bare Cu(111), reaction [C4H11O3Si]H* + Ru(EtCp)2 → [C4H11O3Si]Ru(EtCp)* + EtCpH (Ru(EtCp)2 = bis(ethylcyclopentadienyl)ruthenium) at a full inhibitor layer of butyltrihydroxysilane (bound by Si(nBu)(OH)3 → SiC4H11O3* + ½ H2; 5.4 per nm²), 1.48 nm² cell, gas at 10 Pa by transition-state theory on optB88-vdW//r²SCAN+rVV10 (remark: not checked against measurements; from a constrained structure, not a true saddle; the final products' energy is unknown; the reference layer relaxed to a lower form; with estimated vibrations) -> log10 of the net rate per site in s⁻¹, ignoring competing reactions (150 °C) -70.8, log10 of the net rate per site in s⁻¹, ignoring competing reactions (250 °C) -57.4, log10 of the net rate per site in s⁻¹, ignoring competing reactions (350 °C) -48.2
Mo (110), bare, reaction Ru(tmm)(CO)3 → Ru(tmm)(CO)2* + CO* (Ru(tmm)(CO)3 = tricarbonyl(trimethylenemethane)ruthenium) at a full inhibitor layer of butanal (bound by butanal → C4H7O* + ½ H2; 5.9 per nm²), less one molecule per cell,, 1.54 nm² supercell, gas pressure 10 Pa by transition-state theory on optB88-vdW//r²SCAN+rVV10 (remark: not checked against measurements; a spectator ligand has slipped on or left its metal; from a constrained structure, not a true saddle; the inhibitors move aside, over an unknown barrier; the top may be a constrained point on the way into the layer; the top may be too high; with estimated vibrations) -> log10 of the net rate per site in s⁻¹, ignoring competing reactions (150 °C) -20.6, log10 of the net rate per site in s⁻¹, ignoring competing reactions (250 °C) -17.1
a-HfO2 surface covered with fluorine at 6.7 atoms/nm², reaction HfCl4 → HfCl3* + Cl* at a full inhibitor layer of aniline (bound by aniline → aniline*; 3.3 per nm²), less one molecule per cell,, 1.19 nm² supercell, gas pressure 10 Pa by transition-state theory on rev-vdW-DF2//r²SCAN+rVV10 (remark: not checked against measurements; a lower path may exist; from a constrained structure, not a true saddle; in the adsorbed product the ligand only bridges to the surface; one patch of a glass that a learned potential made; the product can fall back, so it assumes a further step that takes 1 s; the rate leaves out the wait in a deeper state, so may be far too fast; the slab has a lower form; the top may be a constrained point on the way into the layer; the top of the way in, as none of the reaction's own was located; with estimated vibrations) -> log10 of the net rate per site in s⁻¹, ignoring competing reactions (150 °C) 2.9, log10 of the net rate per site in s⁻¹, ignoring competing reactions (250 °C) -0.3, log10 of the net rate per site in s⁻¹, ignoring competing reactions (350 °C) -2.4
Rh (111), bare, reaction Hf(NMe2)4 → Hf(NMe2)3* + NMe2* (Hf(NMe2)4 = tetrakis(dimethylamido)hafnium) at a full inhibitor layer of aniline (bound by aniline → C6H6N* + ½ H2; 3.0 per nm²), 0.99 nm² supercell, gas pressure 10 Pa by transition-state theory on r²SCAN+rVV10 (remark: not checked against measurements; an unconfirmed saddle; r2SCAN+rVV10's magnetism here may be an artefact; the inhibitors move aside, over an unknown barrier; the product can fall back, so it assumes a further step that takes 1 s; with estimated vibrations) -> log10 of the net rate per site in s⁻¹, ignoring competing reactions (150 °C) -14.0, log10 of the net rate per site in s⁻¹, ignoring competing reactions (250 °C) -15.2, log10 of the net rate per site in s⁻¹, ignoring competing reactions (350 °C) -16.0
Ge(100)-(2×1), with one H on each dimer atom, reaction AsH3 → AsH2* + H*, 1.28 nm² cell, gas at 10 Pa by transition-state theory on optB88-vdW//r²SCAN+rVV10 (remark: r2SCAN+rVV10 missed its lab check on sticking probabilities; the product can fall back, so it assumes a further step that takes 1 s; with estimated vibrations) -> log10 of the net rate per site in s⁻¹, ignoring competing reactions (150 °C) -17.8, log10 of the net rate per site in s⁻¹, ignoring competing reactions (250 °C) -15.4, log10 of the net rate per site in s⁻¹, ignoring competing reactions (350 °C) -14.9, log10 of the net rate per site in s⁻¹, ignoring competing reactions (450 °C) -14.6
amorphous SiO2 with 4.1 OH per nm², reaction O-H* + CoCp(CO)2 → O-Co(CO)2* + CpH (CoCp(CO)2 = dicarbonyl(cyclopentadienyl)cobalt) at a full inhibitor layer of (dimethylamino)trimethylsilane (bound by SiMe3(NMe2) + H* → SiC3H9* + C2H7N; 2.8 per nm²), less one molecule per cell,, 1.45 nm² cell, gas at 10 Pa by transition-state theory on ωB97M-V//r²SCAN+rVV10 (remark: not checked against measurements; one patch of a glass that a learned potential made; the slab has a lower form; with estimated vibrations) -> log10 of the net rate per site in s⁻¹, ignoring competing reactions (150 °C) -22.6, log10 of the net rate per site in s⁻¹, ignoring competing reactions (250 °C) -18.4, log10 of the net rate per site in s⁻¹, ignoring competing reactions (350 °C) -15.5
Ru (10-10), bare, reaction Hf(NMe2)4 → C8H23HfN4* + H* (by C-H scission; Hf(NMe2)4 = tetrakis(dimethylamido)hafnium) at a full inhibitor layer of aniline (bound by aniline → C6H6N* + ½ H2; 3.3 per nm²), less one molecule per cell,, 0.92 nm² supercell, gas pressure 10 Pa by transition-state theory on r²SCAN+rVV10 (remark: not checked against measurements; assumes that the H is carried off; crowded by its periodic images; r2SCAN+rVV10's magnetism here may be an artefact; with estimated vibrations) -> log10 of the net rate per site in s⁻¹, ignoring competing reactions (150 °C) 2.7, log10 of the net rate per site in s⁻¹, ignoring competing reactions (250 °C) 1.0, log10 of the net rate per site in s⁻¹, ignoring competing reactions (350 °C) -0.2
Pt (111), bare, reaction HfCl4 → HfCl3* + Cl* at a full inhibitor layer of trimethoxy(propyl)silane (bound by Si(nPr)(OMe)3 → SiC6H15O3* + ½ H2; 1.8 per nm²), 1.67 nm² supercell, gas pressure 10 Pa by transition-state theory on optB88-vdW//r²SCAN+rVV10 (remark: not checked against measurements; from a constrained structure, not a true saddle; the product can fall back, so it assumes a further step that takes 1 s; the top may be a constrained point on the way into the layer; with estimated vibrations) -> log10 of the net rate per site in s⁻¹, ignoring competing reactions (150 °C) -3.8
a-WO3 with 4.1 OH/nm² (W native oxide model), reaction [C4H9O3P]H* + HfCl4 → [C4H9O3P]HfCl3* + HCl at a full inhibitor layer of butylphosphonic acid (bound by BuPO3H2 + OH* → PC4H10O3* + H2O; 1.4 per nm²), less one molecule per cell,, 1.46 nm² supercell, gas pressure 10 Pa by transition-state theory on optB88-vdW//r²SCAN+rVV10 (remark: not checked against measurements; one patch of a glass that a learned potential made; with estimated vibrations) -> log10 of the net rate per site in s⁻¹, ignoring competing reactions (150 °C) 4.2, log10 of the net rate per site in s⁻¹, ignoring competing reactions (250 °C) 4.1, log10 of the net rate per site in s⁻¹, ignoring competing reactions (350 °C) 4.1
clean TiN(100), reaction [C4H9S]* + MoO2(acac)2 → acac* + [C4H9S]MoO2(acac) (MoO2(acac)2 = bis(acetylacetonato)dioxomolybdenum) at a full inhibitor layer of butanethiol (bound by BuSH → C4H9S* + ½ H2; 5.6 per nm²), less one molecule per cell,, 1.78 nm² supercell, gas pressure 10 Pa by transition-state theory on rev-vdW-DF2//r²SCAN+rVV10 (remark: not checked against measurements; a higher saddle may lie on the way; a structure isn't fully relaxed; from a constrained structure, not a true saddle; its electronic state is in doubt; other bonds change too; the reference layer relaxed to a lower form; with estimated vibrations) -> log10 of the net rate per site in s⁻¹, ignoring competing reactions (150 °C) -41.5, log10 of the net rate per site in s⁻¹, ignoring competing reactions (250 °C) -34.4, log10 of the net rate per site in s⁻¹, ignoring competing reactions (350 °C) -29.6
W (110), bare, reaction Hf(MeCp)2Me(OMe) → C14H19HfO* + H* (by C-H scission; Hf(MeCp)2Me(OMe) = methoxo(methyl)bis(methylcyclopentadienyl)hafnium) at a full inhibitor layer of aniline (bound by aniline → C6H6N* + ½ H2; 2.7 per nm²), 1.48 nm² supercell, gas pressure 10 Pa by transition-state theory on optB88-vdW//r²SCAN+rVV10 (remark: not checked against measurements; assumes that the H is carried off; with estimated vibrations) -> log10 of the net rate per site in s⁻¹, ignoring competing reactions (150 °C) -1.6, log10 of the net rate per site in s⁻¹, ignoring competing reactions (250 °C) -2.2, log10 of the net rate per site in s⁻¹, ignoring competing reactions (350 °C) -2.5
distorted bare cubic TaN(100) surface, reaction MoCl5 → MoCl4* + Cl* at a full inhibitor layer of butylphosphonic acid (bound by BuPO3H2 → PC4H10O3* + ½ H2; 5.2 per nm²), less one molecule per cell,, 1.54 nm² supercell, gas pressure 10 Pa by transition-state theory on rev-vdW-DF2//r²SCAN+rVV10 (remark: not checked against measurements; each molecule is taken to wait as the bound ion; from a constrained structure, not a true saddle; its electronic state is in doubt; the adsorbed precursor is ionized, so this holds only at about one per cell; the ideal slab's distortion is peculiar to this cell; the product can fall back, so it assumes a further step that takes 1 s; the reference layer relaxed to a lower form; the top may be a constrained point on the way into the layer; with estimated vibrations) -> log10 of the net rate per site in s⁻¹, ignoring competing reactions (250 °C) -4.0, log10 of the net rate per site in s⁻¹, ignoring competing reactions (400 °C) -3.9, log10 of the net rate per site in s⁻¹, ignoring competing reactions (550 °C) -5.5